First-principles data

crystal & symmetry & system & theory & formation energy E$_{f}$ [eV] \\
\hline
hexagonal In$_{3}$Hf$_{10}$Sb$_{3}$ & P$\bar{6}$2m & neutral C at an interstitial site, relative to the pure elements, supercell of 32 atoms & r2SCAN+rVV10 & -2.81 \\